Computed values

formula	symmetry	theory	interband ε2 (3 eV)	interband ε2 (5 eV)
Nb4Ta3Zr	P4/mmm, no. 123	r²SCAN	18	18
Au3PdTi8	P4/mmm, no. 123	r²SCAN	11	8.3